DFT results

formula & system & method & remark & Bader charge on N in the ground state [e] & atoms-in-molecules (AIM) charge on N with the core vacancy present and its charge counted [e] & Bader electrons gained by the adsorbate upon core-hole creation (overestimates the charge transfer) & spread of initial-state N 1s binding-energy shifts over like sites (maximum minus minimum) [eV] \\
\hline
bare (100)-oriented germanium surface with asymmetric dimers in a primitive (2×2) pattern & N atom (in C9H24HfN3; bonded to 2 C and Hf, and to Ge of the surface; one of 2 alike) of the adsorbed product of the step Hf(NEtMe)4 → Hf(NEtMe)3* + NEtMe*, surface coverage 0.78 nm⁻² & r²SCAN on r²SCAN+rVV10 geometries & the product may have lower forms & -1.28 & -1.21 & 0.36 & 0.06 \\